Simulation summary

Within r2SCAN+rVV10, orthorhombic BiLaSi (Cmcm) is found to have an interband ε2 (3 eV) of 13 and an interband ε2 (5 eV) of 9.1.